DFT results

| Crystal | Symmetry | System | Functional | Remark | Result |
|---|---|---|---|---|---|
| ordered Ge0.5Si0.5O2 | I-4, #82 | In_{Si} center, 12.5% In | PBEsol | - | total magnetic moment per cell 1 μ_B; largest local magnetic moment (spin contribution) 0.150 μ_B |
| ordered AlAs0.125Sb0.875 | P3m1, #156 | Ge_{Al} center (site 6 of 8), 1 in 32 | HSE06 | doubtful | total magnetic moment per cell 0.000 μ_B; largest local magnetic moment (spin contribution) 0.000 μ_B |
| Cu3P2O8 | R3, #146 | Ge_{P} center (site 2 of 2), 1 in 4 | r2SCAN | not the ground state; doubtful | total magnetic moment per cell 5 μ_B |
| MgAl2Se4 | P-42m, #111 | V_{Mg}^0 center, 28-atom cell | r2SCAN+SOC | - | total magnetic moment per cell 1.989 μ_B; largest local magnetic moment (spin contribution) 0.288 μ_B; largest absolute orbital contribution to an atom's magnetic moment 0.008 μ_B |
| β-NaFeO2-type magnesium silicon nitride | - | Re_{Mg} center, 25% Re | r2SCAN+D3(BJ)-ATM | - | total magnetic moment per cell 1 μ_B |
| Ca3V2O8 | C2/m | Pd substituting for Ca (site 1 of 2), 1 in 12 | HSE06 | - | total magnetic moment per cell 2 μ_B; largest local magnetic moment (spin contribution) 1.444 μ_B |
| MnBi2S4 | I41/amd | Fe substituting for Mn, 1 in 4 | PBEsol | - | total magnetic moment per cell 1 μ_B; largest local magnetic moment (spin contribution) 3.926 μ_B |
| zinc-blende gallium(III) antimonide | F-43m, #216 | W_{Ga} center, 1 in 16 | TASK | doubtful: a missing or small moment may come from starting with too little spin, or none | total magnetic moment per cell 1 μ_B; largest local magnetic moment (spin contribution) 0.857 μ_B |